Simulation summary

VMo4Ir5 (space group P4/mmm)
functional: r2SCAN
Fermi-level DOS including spin-orbit effects: 0.61 per eV per atom

intermetallic Pd2PtAl3 (space group P4/mmm)
functional: r2SCAN
Fermi-level DOS including spin-orbit effects: 0.30 per eV per atom

SrPdAu2Ge (strontium palladium gold germanide) (space group Imm2)
functional: r2SCAN
Fermi-level DOS including spin-orbit effects: 0.42 per eV per atom

SnSe (tin selenide) (space group I4mm)
functional: r2SCAN+rVV10
Fermi-level DOS including spin-orbit effects: 0.00 per eV per atom

WNi4Pt5 (space group P4/mmm)
functional: r2SCAN
Fermi-level DOS including spin-orbit effects: 0.94 per eV per atom
cohesive energy with SOC: 5.30 eV/atom

Sm2TmIn3Te6 (samarium thulium indium telluride) (space group C2/m)
functional: r2SCAN+rVV10
Fermi-level DOS including spin-orbit effects: 0.02 per eV per atom

BaPtGe3 (space group I4mm)
functional: r2SCAN
Fermi-level DOS including spin-orbit effects: 0.30 per eV per atom

CdPd2PtO6 (space group Cmmm)
functional: r2SCAN
Fermi-level DOS including spin-orbit effects: 0.15 per eV per atom

MnFeCo2Ir2Ga2 (space group P-4m2)
functional: r2SCAN
Fermi-level DOS including spin-orbit effects: 0.30 per eV per atom

Sc4RhPt2Zn (space group R-3m)
functional: r2SCAN
Fermi-level DOS including spin-orbit effects: 0.45 per eV per atom
cohesive energy with SOC: 5.17 eV/atom

VIr3Al2 (space group P4/mmm)
functional: r2SCAN
Fermi-level DOS including spin-orbit effects: 0.29 per eV per atom
cohesive energy with SOC: 6.02 eV/atom

Y6CoSb2 (yttrium cobalt antimonide) (space group P-62m)
functional: r2SCAN+rVV10
Fermi-level DOS including spin-orbit effects: 0.56 per eV per atom

intermetallic Ir2CuGa2 (space group P4/mbm)
functional: r2SCAN
Fermi-level DOS including spin-orbit effects: 0.31 per eV per atom

intermetallic TaNbVRu (space group F-43m)
functional: r2SCAN
Fermi-level DOS including spin-orbit effects: 0.51 per eV per atom
cohesive energy with SOC: 6.43 eV/atom

Ca3Bi5 (space group I-4m2)
functional: r2SCAN+rVV10
Fermi-level DOS including spin-orbit effects: 0.36 per eV per atom

intermetallic Hf4Co5Zn (space group P4/mmm)
functional: r2SCAN
Fermi-level DOS including spin-orbit effects: 0.46 per eV per atom
cohesive energy with SOC: 5.21 eV/atom